{"formula": "P4/mmm FePt(001) on F-43m ZnS(100), fit 2", "xc": "r2SCAN+rVV10", "shortest distance across the interface [angstrom]": 2.34, "interfacial dipole shift [eV]": -1.90}
{"formula": "cubic BaF2 (111) with a tetragonal MoO2 (101) overlayer", "xc": "r2SCAN+rVV10", "shortest distance across the interface [angstrom]": 2.06, "interfacial dipole shift [eV]": 0.928}
{"formula": "cubic BaF2 (111) with a rhombohedral Sb (0001) overlayer", "xc": "r2SCAN+rVV10", "shortest distance across the interface [angstrom]": 3.45, "interfacial dipole shift [eV]": 0.262}
{"formula": "cubic SiC2N4 (111) with a hexagonal Hf (0001) overlayer", "xc": "r2SCAN+rVV10", "shortest distance across the interface [angstrom]": 2.06}